Q: What does r2SCAN, initial state alone give for CsLaZnTe3 (space group Cmcm) (element: Te)?
A: The site-averaged Te 3d5/2 BE (initial-state approximation) is 570.50 eV and the initial-state ΔE_B of Te 3d5/2 (max − min over sites) is 0.45 eV.